Calculated properties

interstitial K near the interface of HfO2/SiO2 on Si(001) (model 2), 3.2 Å into the amorphous SiO2 from interface 4, the lower (001) face of Si against SiO2, bonded to 5 O at charge +1, Fermi level at the VBM of Si, against bcc K by HISS (remark: one site in one model; a hybrid's energy for a metal is a doubtful reference; not checked against measurements) → defect formation energy in charge state +1 -3.11 eV
alpha-quartz SiO₂, Ag_{Si} defect, M_tot = 1 μ_B at q = -2, M_tot = 0 μ_B at q = -3, metastable state at q = -2 by r2SCAN meta-GGA (remark: an unsure charge correction; such values missed their lab check) → structural relaxation energy of the q = -2 state from the atomic positions of the q = -3 state 1.45 eV, structural relaxation energy of the q = -3 state from the atomic positions of the q = -2 state 1.21 eV
entrance-channel complex of the gas-phase SiHI₂CH₃ + Al(CH₃)₃ → SiI₂(CH₃)₂ + AlH(CH₃)₂ exchange reaction, spin multiplicity 1 by r²SCAN-D4//ωB97X-D3(BJ) (remark: not checked against measurements) → enthalpy change from the free reactants at 298 K -25.7 kJ mol⁻¹
pristine ruthenium (0001) surface, one impact of a neutral 75 eV Ar atom, normal incidence, impact line 0.77 Å from a top Ru atom and 1.30 Å from another Ru atom 2.0 Å below the top, slab at 0 K, at peak force on the projectile by r²SCAN+rVV10 on r²SCAN geometries (remark: not checked against measurements; one trajectory, not a mean) → potential energy referenced to the undisturbed surface and a distant projectile 37.21 eV
bare a-Al₂O₃, C atom (bonded to 3 H and In; one of 2 alike) of intact adsorbed InMe3, coverage = 0.90/nm2 by r²SCAN on r²SCAN+rVV10 geometries (remark: one small patch, and a learned potential made the glass; partly dissociated, with a bond stretched by over 18%; at best metastable, as a reacted form is lower) → net Bader charge of the carbon atom in the ground state -0.39 e, Bader charge on C in the core-hole state, including the charge of the hole -1.22 e, Bader electrons gained by the adsorbate upon core-hole creation (overestimates the charge transfer) 0.09, full span of initial-state C 1s XPS shifts within the set of like atoms (highest − lowest) 0.18 eV
gas-phase dissociative electron attachment e⁻ + AsH(NEt2)2 → AsH(NEt2) + NEt2⁻ by PBE0-D3(BJ)//ωB97X-D3(BJ) (remark: not checked against measurements) → E_th (thermochemical, 0 K) 1.51 eV
gaseous nPr, name: propyl radical by binary-encounter-Bethe (BEB) theory on G0W0 levels//ωB97X-D3(BJ) (remark: not checked against measurements) → position of the maximum in the electron ionisation cross-section 72 eV
gas-phase oxidative addition Rh(C₂H₄)₂(acac) + HBr → RhH(C₂H₄)₂(acac)Br, acac: acetylacetonate by r²SCAN-D4//ωB97X-D3(BJ) (remark: the same calculation in ωB97M-V missed its lab check on transition metals' reaction enthalpies) → H(products) − H(reactants) at 298 K -18.4 kJ mol⁻¹
Si(110):H with a single H on every topmost Si atom, surface Si atom (bonded to 2 H and 2 Si; 0.2 Å above the adsorbate-free surface's top heavy atom) beside reacted ClF3 (split into Cl (on Si) and 3 × F (on Si)), coverage = 0.80/nm2 by HSE06 ΔSCF on r²SCAN+rVV10 geometries (remark: other products may be lower) → Si 2p3/2 core ionization energy (relative to the vacuum level of the surface with no adsorbate, calibrated using one experimental peak) 104.17 eV, XPS chemical shift of Si 2p3/2 from the substrate component 0.21 eV
wz-CdSe (P6_3mc) with 1.39% Cl substitution on the Se sublattice, 2.4×10²⁰ cm⁻³, periodically arranged neutral impurities, cell dimensions from r2SCAN+rVV10 for the undoped crystal, no spin-orbit interaction by r2SCAN meta-GGA (remark: the same calculation in HSE06 missed its lab check) → conductivity effective mass along c (pristine host, rigid-band model, same electron density) 0.243 m0, rigid-band optical mass m*_opt perpendicular to c of the undoped crystal at matched electron density 0.270 m0
SiC (space group F4̄3m), V dopant on the Si sublattice at the C-core Lomer dislocation (pure edge), Burgers vector 1/2⟨110⟩, line along ⟨110⟩, glide plane (001), core structure: 5/7 ring, one defect per 12.3 Å of line by r2SCAN meta-GGA (remark: the crystal between the cell's cores is strongly sheared) → distance between V and its closest neighboring atom at the core, charge 0 2.01 Å, Löwdin charge on V at the dislocation core in charge state 0 1.17 e, Hirshfeld moment on the V atom at the dislocation core (q = 0) 1.02 μB, distance of the lowest-energy site from the dislocation core centre, charge state 0 3.1 Å, excess Voronoi volume, in the undecorated dislocation core, of the lowest-energy site for defect charge 0 19.8 %
zinc-blende GaAs, Cu_{Ga}-B_{Ga}, charge -2, Cs symmetry, local vibrational mode: the highest of 3 by r2SCAN meta-GGA → ¹¹B→¹⁰B isotope shift of the harmonic frequency for the defect's B atom 23.4 cm-1
interstitial C at the asymmetric 35.4° grain boundary (1 -4 1)/(-11 -4 5) (Σ27) in fcc Ir, site ranked 18 of 148 from the most stable by a learned potential, 1.06 solute atoms per nm² by RPBE (remark: not checked against measurements) → binding energy relative to the solute's most stable bulk Ir site, negative when bound -1.53 eV
SiO₂ on (001)-oriented Si₀.₇₅Ge₀.₂₅ strained to match the silicon lattice, O atom (bonded to 2 Si at 1.62 Å with an angle of 148°; 2.4 Å from the defect's centre; 5.5 Å into the amorphous SiO2 from the other interface) at an O vacancy (charge 0; 4.5 Å into the amorphous SiO2 from the interface) in a stack by r²SCAN ΔSCF on HSE06 geometries (remark: atoms' shifts narrowly missed their lab check; one small model of the interface; the alloy is an ordered stand-in) → defect-induced shift in the O 1s binding energy of the same atom -0.11 eV
one adsorbed Al atom at an A-type step (square microfacet) of Al(111) with an alternating Al–Mg step edge by DFT (PBEsol) (remark: the same calculation in r2SCAN+rVV10 missed its lab check on metal adatoms; the adatom is metastable, as it's lower once it enters or rearranges the surface; the added element's arrangement is assumed) → adsorption energy at the base of the step, with respect to an isolated atom (negative means binding) -3.606 eV
β-Si₃N₄(0001) covered with NH₂ (6.0 nm⁻²) and NH (6.0 nm⁻²), band of the symmetric N-H stretch of NH2 bonded to Si (one mode per cell) at the reacting site after the step Ru(chd)(CO)3 → Ru(chd)(CO)2* + CO (chd = 1,3-cyclohexadiene), supercell cross-section 1.5 nm² by rev-vdW-DF2 (remark: such values missed their lab check in r2SCAN+rVV10; the product may have lower forms) → harmonic normal-mode frequency 3371 cm-1
amorphous InGaZnO₄ surface with 6.9 OH groups per nm², band of the Ga-O stretch of OH bonded to Ga (one mode per cell) at the reacting site before the step O-H* + O-SiH2(NHtBu)* → (O)2SiH2* + tBuNH2 (earlier: SiH2(NHtBu)2 binds at O-H and loses NHtBu as tBuNH2), supercell cross-section 1.2 nm² by DFT (PBEsol) (remark: such values missed their lab check in r2SCAN+rVV10; one small patch, and a learned potential made the glass) → harmonic normal-mode frequency 593 cm-1
bare (101) surface of anatase TiO₂, Si atom (in Cl3Si; bonded to 3 Cl, and to O of the surface) of reacted SiCl4 (split into Cl3Si (on O and Ti) and Cl (on Ti)), coverage = 0.86/nm2 by r²SCAN+rVV10 (remark: other products may be lower) → min. Si-Cl bond distance 2.01 Å, longest Si-Cl bond distance 2.07 Å, r(Si_ads–O_surf) 1.60 Å, height above the topmost non-hydrogen atom of the adsorbate-free surface 1.6 Å
Cu (space group Fm3̄m), atomic B adsorbate on the (111)-oriented surface, B adsorbed in the fcc site at the terrace center, coordinated to 3 terrace Cu atoms, on unreconstructed stepped (557) with 12.4 Å terraces and close-packed, square-microfacet A steps, one B every 7.6 Å along the step direction by DFT (PBEsol) (remark: converged only to about 0.04 eV) → work function change relative to the clean surface 0.09 eV
Hf silicate Hf-O scission by HF₂⁻ (Hf(OSiH₃)₂(OH)-OSiH₃ cluster, aqueous phase), explicit solvation by 3 further H2O, 1 mol dm⁻³ etchant, mechanism in which the metal first coordinates the new ligand by r²SCAN-D4/SMD//B3LYP-D4 (remark: this method missed its lab check; includes the metal's uptake of water; the metal may hold too few waters; forms with a further bridge, which can be much lower, were left out) → ΔG of the reactant complex vs. separated reactants (25 °C) -55.4 kJ mol⁻¹, G(TS1) − G(separated reactants) for Hf–F formation at 25 °C -11.5 kJ mol⁻¹, Gibbs free energy of the first intermediate (bond intact, new non-water ligand on the metal) relative to the separated reactants at 25 °C -84.1 kJ mol⁻¹, ΔG_TS2 relative to the free reactants (Hf-F bond forming, T = 25 °C) -50.2 kJ mol⁻¹, Gibbs free energy of the second intermediate (bond intact, new non-water ligand on the metal) relative to the separated reactants at 25 °C -110.3 kJ mol⁻¹, free energy of the H-transfer transition state TS3 relative to the isolated reactants at 25 °C -91.8 kJ mol⁻¹
CO adsorbed on Ge(100)-(2×1), with one SH and one H on each dimer, and every SH on the same side of the row, coverage 0.78 per nm², intact by HSE06-D3//r²SCAN+rVV10 (remark: not checked against measurements) → energy of adsorption, negative when adsorption is favorable -0.17 eV
excess Au atom in non-crystalline Ti₃₈B₂₅N₃₇, optimized from starting points in the largest free-volume pockets, avg. over sites by r2SCAN meta-GGA (remark: this method missed its lab check; a learned potential made the glass; single hops understate the barrier to diffusion) → minimum single-hop barrier 1.24 eV, E_sol at the saddle point of the easiest hop, referenced to bulk Au 3.22 eV
ZrN (space group Fm3̄m), V_Zr–S complex, S coordination: 1 N, incl. E_f(V_Zr) vs. elemental Zr, S source: H₂S, H₂ released by RPBE on rescaled r²SCAN geometries (remark: not checked against measurements) → energy of solution ΔE_sol (ZPE not included) 6.01 eV, heat of solution with the ZPE correction calculated in r2SCAN 5.94 eV
the reaction SiI3N(CH3)2* → SiI2N(CH3)2* + I* on Si/Ti-terminated Ti5Si3(0001) by rev-vdW-DF2 (remark: the program warned about an electronic state; it probably has a faster way to split; the saddle is mainly another motion than the bond's breaking) → Si–I distance in the transition state, breaking bond 2.49 Å, transition-state imaginary-mode wavenumber with immobile slab atoms, sign dropped 84 cm-1, net Bader charge on the adsorbate in the activated complex -0.23 e, ZPE correction to E_a,fwd 0.00 eV
Al vacancy close to the SiO₂/Al₀.₂₅Ga₀.₇₅N interface for the two polar orientations of Al₀.₂₅Ga₀.₇₅N, 0.6 Å into the Al0.25Ga0.75N from interface 1, the metal face, (0001), of Al0.25Ga0.75N against SiO2, at a site bonded to 3 N + 1 O, Fermi level at the VBM of Al0.25Ga0.75N, against fcc Al by HSE06 hybrid DFT (remark: one site in one model; a broken-symmetry spin state; a hybrid's energy for a metal is a doubtful reference; not checked against measurements) → defect formation energy in charge state 0 7.84 eV
gaseous GeEt4, name: tetraethylgermane by G0W0@ωB97X-D3(BJ)//ωB97X-D3(BJ) → E_B of occupied level 1 (numbered from the HOMO, degenerate levels grouped) 9.7 eV, E_B of occupied level 2 (numbered from the HOMO, degenerate levels grouped) 12.1 eV, E_B of occupied level 3 (numbered from the HOMO, degenerate levels grouped) 12.5 eV, E_B of occupied level 4 (numbered from the HOMO, degenerate levels grouped) 12.7 eV, E_B of occupied level 5 (numbered from the HOMO, degenerate levels grouped) 13.1 eV, E_B of occupied level 6 (numbered from the HOMO, degenerate levels grouped) 13.5 eV
aqueous F⁻/NH₄⁺ cleavage of the Ge–Ge bond in GeH(GeH₃)₂–GeH₃, a cluster model for germanium, adduct-free direct pathway, 1 M etchant as a preformed complex, 3 added explicit waters by r²SCAN-D4/SMD//B3LYP-D4 (remark: this method missed its lab check; ωB97M-V's barriers for Ge and SiGe are far above those from measured etch rates) → Gibbs free energy of activation ΔG‡ at 25 °C for the greatest climb from the reactants or any previously reached minimum 151.1 kJ mol⁻¹, log10 of the pseudo-first-order Eyring rate constant per bond in s⁻¹ at 25 °C and 1 mol/L preassociated etchant -13.7
amorphous phase of La₂O₃, reaction La-O + NH3 → La-NH2 + H-O of one molecule with one La-O bond, molecule-free reference at a typical 2.36 Å bond, attacked La 6-fold coordinated by O, leaving O bound to 4 La at 100°, 120° and 133° to the bond by r²SCAN+rVV10 (remark: a learned potential made the glass) → QTAIM charge of the attacked La center 2.06 e, Bader charge on the leaving O atom -1.38 e
rutile TiO₂ with 1 Pb_Ti and 2 H_i per 16-f.u. cell, lowest-energy arrangement identified, unstressed, P1, a ≤ b in the ideal rutile setting, single-domain constant-strain response at 0 K by DFT (PBEsol) (remark: the same calculation in r2SCAN+rVV10 missed its lab check; the rutile cell can't hold a distortion that may lower it; the cell is polar, so this may be a frozen ferroelectric's response; the gap is narrow, which makes responses unsure; undoped rutile TiO2 comes out much too soft) → mean static relative permittivity 154, zero-frequency relative permittivity along a 127, zero-frequency dielectric constant for E ∥ b 133, static ε_r along c 202
dissociation of adsorbed Cp2MoH2 into adsorbed CpMoH2 and Cp on the Mo(110) surface bearing 11.4 O per square nanometre, cell cross-section 1.75 nm^2 by harmonic transition-state theory on RPBE//rev-vdW-DF2 (remark: the layer has a lower arrangement that the search missed; the barrier may be far too high, as the path may not begin at the reactant's lowest pose; the saddle has no imaginary mode on a rigid slab; the layer rearranges into a higher form than its reference, and a lower one may exist; may be too fast, as any rise to the separated fragments isn't counted) → log10 of the probability of reaction per impinging gas molecule at 300 °C, provided the layer does not block it -16.2
a-HfO₂/a-Al₂O₃ stack, O atom (bonded to 2 Al at 1.70 to 1.76 Å with an angle of 145°; 4.4 Å from the defect's centre; 5.5 Å into the amorphous Al2O3 from the other interface) at an O vacancy (charge 0; 4.2 Å into the amorphous Al2O3 from the interface) in a stack by HSE06 ΔSCF (remark: atoms' shifts narrowly missed their lab check; one small model of the interface; not converged with the cell's size) → ΔBE(O 1s) vs. the interior mean of defect-free amorphous Al₂O₃ -0.73 eV
(100) surface of MgO, initially bare, where 11.4 O per nm² are each replaced by 2 F, recoil ejection of MgF from the surface, MgF kicked as a unit along the outward surface normal, shared ligands included, bound by 4 Mg-F and 1 F-Mg bonds, Mg 0.45 Å below the topmost atom, 1.41 nm² supercell, T = 0 K, one 13.8 eV recoil trajectory by r²SCAN molecular dynamics → magnetic moment summed over the atomic spheres of the MgF at 60.04 fs 0.00 μB, magnetic moment summed over the atomic spheres of the MgF at 74.71 fs 0.00 μB, magnetic moment summed over the atomic spheres of the MgF at 90.9 fs 0.00 μB, magnetic moment summed over the atomic spheres of the MgF at 110.11 fs 0.10 μB